First-principles data

| formula | space group | method | average distance from Bi to its 5 nearest neighbors [Å] | average distance from Sb to its 5 nearest neighbors [Å] |
|---|---|---|---|---|
| monoclinic BiGa₂O₆Sb | Cm, No. 8 | hybrid DFT (HSE06) | 2.347 | 2.274 |
| monoclinic As₂BiSbSe₂ | C2/m, No. 12 | r2SCAN+D3(BJ) | 2.888 | 2.872 |